When MnF6 (R-3) is calculated with HSE06+D3(BJ), the magnetization M is 0.14 μB/atom. We ran vdW-DF on Ni6AlTe2 (I4mm) and found that its density of states N(E) averaged over approximately EF ± 0.2 eV is 0.619 states/eV per atom. When VNbFe4 (F-43m) (constrained to the VReFe4 lattice) is calculated with SevenNet-0 (machine-learned potential), the bulk modulus K is 435 GPa. We ran LDA on W2Pt2AgAu (Imma) (remark: doubtful: it includes the strain energy of another functional's geometry) and found that its formation energy is -0.13 eV/atom. When In6P3BiSb2 (P3m1) is calculated with r²SCAN, the spectral reflectance at 589 nm is 38.06 %, the index of refraction at 589 nm is 3.767, the imaginary part of the refractive index at 589 nm is 1.266, the index of refraction at 193 nm is 0.974 and the imaginary part of the refractive index at 193 nm is 2.256. We ran r²SCAN on Mg2Al2Se5 (P-3m1) (+3% [1-100]/[0001] shear strain) and found that its harmonic mean of the directional hole effective masses is 0.699 mₑ. Experiment gives S (α-S8, Fddd) at ambient pressure a density of 2.069 g/cm³. When S (elemental sulfur) (P2_1/c) (1.5 GPa) is calculated with HSE06+D3, the length of lattice vector a is 10.37 Å, the lattice constant b is 7.140 Å, the c is 15.10 Å, the calculated density is 2.221 g/cc, the mean NN distance is 2.029 Å and the minimum first-shell coordination distance d_min of S is 2.026 Å. We ran r²SCAN on Ga2B3As3Sb2 (Imm2) (constrained to the Al2B3As3Sb2 lattice) and found that its density of states N(E) averaged over approximately EF ± 0.2 eV is 0.043 states/eV per atom. When In4Ga2Se5S (P3m1) (2 GPa) is calculated with MS-B86bl, the calculated band-gap energy is 0.75 eV. When SnAu2SbBi2 (Cm) is calculated with optPBE-vdW, the calculated band-gap energy is 0.00 eV. We ran MS-B86bl on Pt8Cu (I4/mmm) and found that its density of states N(E) averaged over approximately EF ± 0.2 eV is 1.227 states/eV per atom. We ran HSE06 on ScNiC2 (Amm2) and found that its calculated band-gap energy is 0.00 eV. We ran r²SCAN on CdMg3S3Se (Amm2) and found that its electron band mass is 0.23 mₑ. When InGaZnO4 (indium gallium zinc oxide) (R3m) (biaxial ε∥ = +3%, (11-20) plane) is calculated with vdW-DF3-opt2, the harmonic mean of the directional hole effective masses is 0.941 mₑ. When SrCa2WN4 (Pmn21) is calculated with PET-MAD-S 1.6 (machine-learned potential), the bulk modulus K is 85 GPa. We ran GGA-PBEsol on Pd2CuSn (Pmmn) and found that its density of states N(E) averaged over approximately EF ± 0.2 eV is 0.387 states/eV per atom and its E − E(Pmma) is -54.79 meV atom⁻¹.